First-principles data

free-standing (111)-cut slab of CaF₂-type CeO2 (Fm-3m) containing 5 cation planes, 1 × (2 N replacing 3 O) per surface in a 51 Å² cell; r2SCAN+rVV10 (remark: not checked against measurements); average N–cation bond length for N coordinated by 4 cations in the film interior 2.34 Å; average net Bader charge of nitrogen atoms bonded to 4 cations within the film -1.38 e